Computed values

Compound  Symmetry  System  Method  Remark  Shortest B-P bond length at the P core [Å]  Maximum B–P bond length at the P core [Å]  Length of the P-P bond at the P dislocation core [Å]
BP  F-43m  perfect 60° dislocation, Burgers vector 1/2⟨110⟩, line along ⟨110⟩, glide plane (111), core structure: glide set, with a 5/7 ring and a single period, dipole array with cores 16 Å apart  r2SCAN  not checked against measurements; the cell has little or no gap, so it may not be converged  1.88  2.24  2.19